First-principles data

Q: What does DD-PBE0 on HSE06 geometries give for a gallium dopant on an aluminum site next to an yttrium dopant on an aluminum site in aluminum nitride (charge +1, spin 1/2, about C1 symmetry, nucleus: Al with 4 N at 1.85 to 1.95 Å, 1.95 Å from the atom with the most spin)?
A: The ²⁷Al nuclear quadrupole coupling constant (NQCC) is 11.1 MHz and the site spin magnetisation (Voronoi-cell integration) is -0.002 electrons.